Simulation summary

DD-PBE0 on HSE06 geometries gives the F_i–H_i center in monoclinic ZrO2 (charge +1, spin 1/2, about C1 symmetry, nucleus: Zr with 7 O at 2.06 to 2.27 Å, 3.06 Å from the atom with the most spin) (remark: the isotropic part lacks core polarization) an axial hyperfine parameter b of ⁹¹Zr (defined by A∥ = a + 2b) of -0.12 MHz.